TiOF (P41212); r²SCAN+U; mean Ti spin magnetic moment including the spin polarization it induces: 1 Bohr magnetons
Na2Cu2TeO6 (C2/m); r²SCAN+U; mean Cu spin magnetic moment including the spin polarization it induces: 1 Bohr magnetons
NaRuBr6 (P42/m); r²SCAN+rVV10; mean Ru spin magnetic moment including the spin polarization it induces: 3 Bohr magnetons
TiV2Ga2 (P4/mbm); DFT-r2SCAN; mean V spin magnetic moment including the spin polarization it induces: 1.06 Bohr magnetons
SrTcF6 (R-3m); DFT-r2SCAN; mean Tc spin magnetic moment including the spin polarization it induces: 3 Bohr magnetons
Li4Fe3GaO8 (R-3m); r²SCAN+U; mean Fe spin magnetic moment including the spin polarization it induces: 5 Bohr magnetons
KMnSe2 (P-1); DFT-r2SCAN (remark: With all its spins parallel, the crystal lies 47 meV per spin above this order in r2SCAN+rVV10, which is far less than in the model. So its spins don't follow the model, and none of these values can be relied on); mean Mn spin magnetic moment including the spin polarization it induces: 3.72 Bohr magnetons
BaFe2OS2 (Pmmn); DFT-r2SCAN; mean Fe spin magnetic moment including the spin polarization it induces: 4 Bohr magnetons